DFT results

Crystal & Space group & System & Theory & Result \\
\hline
indium monotelluride & Fm$\bar{3}$m & +2% uniaxial strain along [110] & LDA & near-Fermi-level density of states (DOS, window half-width ≈ 0.2 eV) 0.438 states/eV per atom; mean Fermi speed 10.52 10⁵ m/s; strain energy per atom 1.532 meV/atom; applied uniaxial stress (σ > 0 for tension) 0.908 GPa \\
SrCuH$_{4}$ & I4/mcm & - & r2SCAN & volume per atom 12.1 Å3/atom \\
Cs$_{2}$YbBrCl$_{3}$ & C2/m & - & MACE-MPA-0 (machine-learned potential) & volume per atom 39.0 Å3/atom \\
Ta$_{2}$VRu$_{3}$ & P6$_{3}$/mmc & - & r2SCAN & E$_{f}$ -0.27 eV atom⁻¹ \\
Sr$_{2}$AgZn$_{2}$Sb$_{3}$ & P6$_{3}$/mmc & at 0.5 GPa & r2SCAN & volume per atom 27.8 Å3/atom \\
TiAlO3 & Pnma & -3% uniaxial strain along [010] & PBEsol & near-Fermi-level density of states (DOS, window half-width ≈ 0.4 eV) 0.443 states/eV per atom; spin polarization ratio near the Fermi energy 95.54 %; highest spin magnetic moment among all atomic sites 0.908 μ_B; strain energy per atom 4.397 meV/atom; applied uniaxial stress (σ > 0 for tension) -4.894 GPa \\
In4GaN4As & I-4m2 & - & MACE-MPA-0 (machine-learned potential) & volume per atom 17.2 Å3/atom \\
Zr6FeGa5 & Immm & - & r2SCAN & near-Fermi-level density of states (DOS, window half-width ≈ 0.4 eV) 0.645 states/eV per atom; spin polarization ratio near the Fermi energy 0.61 %; highest spin magnetic moment among all atomic sites 2.316 μ_B \\